When a substitutional O impurity in cubic diamond (carbon) (charge +1, spin 1/2, about C3v symmetry, nucleus: C with 4 C at 1.53 to 1.55 Å, 2.32 Å from the atom with the most spin, mean of 3 alike) is calculated with DD-PBE0 on HSE06 geometries, the isotropic ¹³C hyperfine coupling constant is 38.4 MHz, the ¹³C anisotropic hyperfine parameter b (A∥ = a + 2b) is 4.60 MHz and the N↑ − N↓ in the atom's Voronoi cell is 0.038 electrons.